Simulation summary

| compound | case | method | remark | classical electron capture barrier at charge 0 from the configuration coordinate diagram [eV] | Marcus barrier for electron capture in charge state 0 [eV] |
|---|---|---|---|---|---|
| rutile (titanium dioxide) | Ir replacing Ti, net spin moment: 1 μB for charge 0, 0 μB for charge -1 | HSE06 | depends on the cell's size; such barriers missed their lab check, and real ones can be far lower | 0.32 | 0.28 |